CaAg6Ga4 [P-6m2] was studied in PBEsol, where its second-order elastic constant C33 equals 117.8 GPa, its second-order elastic constant C44 equals 18.33 GPa and its ν_VRH equals 0.410.
Hg2S4Si [No. 121] was studied in PBEsol, where its second-order elastic constant C33 equals 51.14 GPa, its second-order elastic constant C44 equals 23.74 GPa, its ν_VRH equals 0.315, its aggregate compressional wave velocity VP equals 3.164 km/s, its aggregate shear-wave velocity VS equals 1.643 km/s and its Debye temperature (elastic) equals 189.6 K.
Mo2TaTi2W [No. 123] was studied in r2SCAN, where its second-order elastic constant C33 equals 265.1 GPa, its second-order elastic constant C44 equals 18.99 GPa, its ΔE_mix vs. P4/mmm TaW3Mo2 and P4/mmm TaTi3Mo2 equals 46.27 meV/atom, its ν_VRH equals 0.423, its aggregate compressional wave velocity VP equals 4.693 km/s and its aggregate shear-wave velocity VS equals 1.710 km/s.
Ca3Ge2Ni7 [No. 166] was studied in r2SCAN, where its second-order elastic constant C33 equals 209.3 GPa, its second-order elastic constant C44 equals 52.52 GPa, its ν_VRH equals 0.284, its aggregate compressional wave velocity VP equals 5.306 km/s, its aggregate shear-wave velocity VS equals 2.912 km/s and its Debye temperature (elastic) equals 391.6 K.
BGaTa4 [No. 124] was studied in PBEsol, where its second-order elastic constant C33 equals 385.3 GPa, its second-order elastic constant C44 equals 166.0 GPa, its ν_VRH equals 0.240, its aggregate compressional wave velocity VP equals 5.268 km/s, its aggregate shear-wave velocity VS equals 3.082 km/s and its Debye temperature (elastic) equals 413.2 K.
Within PBEsol, Mo2TaW3 [No. 123] is found to have a second-order elastic constant C33 of 507.5 GPa, a second-order elastic constant C44 of 122.3 GPa, a ν_VRH of 0.293, an aggregate compressional wave velocity VP of 5.420 km/s, an aggregate shear-wave velocity VS of 2.931 km/s and a Debye temperature (elastic) of 387.8 K.
AuInNi2Sb [No. 156] was studied in PBEsol, where its second-order elastic constant C33 equals 205.8 GPa, its second-order elastic constant C44 equals 46.22 GPa, its ν_VRH equals 0.346, its aggregate compressional wave velocity VP equals 4.181 km/s, its aggregate shear-wave velocity VS equals 2.027 km/s and its Debye temperature (elastic) equals 265.3 K.
Ba2InSr [No. 123] was studied in HSE06, where its second-order elastic constant C33 equals 16.68 GPa, its second-order elastic constant C44 equals 11.50 GPa and its ν_VRH equals 0.225.
CGaNbTi [No. 186] was studied in PBEsol, where its second-order elastic constant C33 equals 285.3 GPa, its second-order elastic constant C44 equals 130.6 GPa and its ν_VRH equals 0.231.
CN6Nb4Ta3 [No. 156] was studied in PBEsol, where its second-order elastic constant C33 equals 824.8 GPa, its second-order elastic constant C44 equals 213.8 GPa and its ν_VRH equals 0.230.
Y3Pd2Ga3Ge [P-62m] was studied in PBEsol, where its second-order elastic constant C33 equals 138.3 GPa, its second-order elastic constant C44 equals 50.27 GPa, its ν_VRH equals 0.283, its aggregate compressional wave velocity VP equals 4.747 km/s, its aggregate shear-wave velocity VS equals 2.611 km/s and its Debye temperature (elastic) equals 321.9 K.
ordered Hf0.125Zr0.875N [No. 187] was studied in HSE06, where its second-order elastic constant C33 equals 579.5 GPa, its second-order elastic constant C44 equals 123.8 GPa and its ν_VRH equals 0.246.